| crystal | symmetry | functional | elastic Debye temperature [K] |
|---|---|---|---|
| Mg4CdSSe4 | Imm2 | PBEsol | 235.6 |